Simulation summary

| Formula | Symmetry | System | Theory | Result |
|---|---|---|---|---|
| RbKS5 | Cm | at 4.5 GPa | r2SCAN+SOC | calculated smallest direct gap 1.441 eV |
| Cs3AuC4N4 | R3c | - | HSE06 | calculated smallest direct gap 5.470 eV; shear modulus (Hill average) 3.44 GPa; Young's modulus (Hill average) 9.34 GPa; elastic constant C11 13.55 GPa; elastic constant C12 6.40 GPa; elastic constant C13 11.32 GPa |
| Rb2TlI3 | Immm | +1.5% biaxial strain in the (001) plane | r²SCAN | calculated smallest direct gap 3.817 eV |
| WSi2 | P6422 | on the lattice of MnSi2 | HSE06 | calculated smallest direct gap 1.301 eV |